Computed values

Within RPBE, ordered GeS<sub>0.5</sub>Se<sub>0.25</sub>Te<sub>0.25</sub> (space group Cm) (remark: doubtful: it includes the strain energy of another functional's geometry) is found to have an energy relative to the Pm order with 22% unlike pairs of -2.576 meV/atom.

SnHfSi2O8 (space group Pm) (Pm order with 44% unlike pairs) was studied in GGA-PBEsol (remark: doubtful: a label or description may not fit the structure that was computed), where its energy relative to the Pm order with 22% unlike pairs equals 0.001 meV/atom.